crystal & space group & system & theory & result \\
\hline
YLuCl6(010) surface & Fdd2, #43 & - & r2SCAN meta-GGA & adsorption energy of CO by the try's functional -0.55 eV \\
VCrMgO4(110) surface & Imma, #74 & - & r2SCAN meta-GGA & adsorption energy of CO by the try's functional -0.90 eV \\
Mg7TeI12(11-20) surface & R-3, #148 & - & r²SCAN+rVV10 & adsorption energy of CO by the try's functional -0.65 eV; length of the adsorbed CO's bond 1.122 Å \\
TmLuCl6 & C2 & (001) surface & r2SCAN meta-GGA & adsorption energy of CO by the try's functional -0.02 eV \\
MnTb7Br12(11-20) surface & R-3, #148 & - & r²SCAN+rVV10 & adsorption energy of CO by the try's functional -0.56 eV; length of the adsorbed CO's bond 1.130 Å \\
PbF2(111) surface & Fm-3m, #225 & - & r2SCAN meta-GGA & adsorption energy of CO by the try's functional -0.08 eV; length of the adsorbed CO's bond 1.126 Å \\
CrMg4LiF12(310) surface & P21212, #18 & - & r2SCAN meta-GGA & adsorption energy of CO by the try's functional -1.09 eV; length of the adsorbed CO's bond 1.118 Å \\
SnRhF7 & Pnna, #52 & - & r2SCAN meta-GGA & adsorption energy of CO by the try's functional -2.63 eV; length of the adsorbed CO's bond 1.127 Å \\
SnBiTe3(0001) surface & R3m, #160 & - & r²SCAN+rVV10 & adsorption energy of CO by the try's functional -0.10 eV; adsorption energy of COOH by the try's functional 0.01 eV; adsorption energy of CO less that of COOH by the try's functional -0.11 eV \\
GaMg4LiF12(100) surface & I41md, #109 & - & r2SCAN meta-GGA & adsorption energy of CO by the try's functional -0.76 eV; length of the adsorbed CO's bond 1.120 Å \\
RhMg4LiF12(100) surface & I41md, #109 & - & r2SCAN meta-GGA & adsorption energy of CO by the try's functional -2.41 eV; length of the adsorbed CO's bond 1.127 Å \\
Ni6LiI12Br(02-21) surface & R-3, #148 & - & r²SCAN+rVV10 & adsorption energy of CO by the try's functional -1.00 eV; length of the adsorbed CO's bond 1.132 Å \\